Calculated properties

GaAs (110) surface, bare before adsorption, with 3.0 × 10¹⁴ Cl atoms/cm² adsorbed (lateral cell area of 1.35 nm²) was studied in r2SCAN+rVV10 (remark: a rebuilt layer, which a real surface needn't reach; from a provisional projection), where its bond-averaged ICOHP before surface treatment for the retained back bonds to arsenic of a raised surface gallium atom binding 2 added Cl equals -5.55 eV and its average ICOHP(Ga–As) after modification over the back bonds that remain intact for a lifted surface Ga bound to 2 added Cl equals -4.92 eV.